| crystal | symmetry | system | theory | result |
|---|---|---|---|---|
| YRhPt2 | No. 123 | Pt_Y^{×} defect, supercell of 32 atoms | DFT-r2SCAN | density of states within about 0.4 eV of the Fermi energy 0.854 states/eV per atom |
| Hf2TaNi | No. 123 | - | PET-OMat-S (machine-learned potential) | V/N 18 Å^3/atom |
| TiAl2 | No. 59 | (100) surface, t_film = 6.2 Å | DFT-r2SCAN | density of states within about 0.2 eV of the Fermi energy 0.735 states/eV per atom |
| CaP2O4H4 | No. 15 | V_H^{×} defect (site 1 of 2), supercell of 66 atoms | r²SCAN+D3(BJ) | net spin magnetization integrated over the cell 1 μB; maximum atom-resolved spin moment 0.125 μB |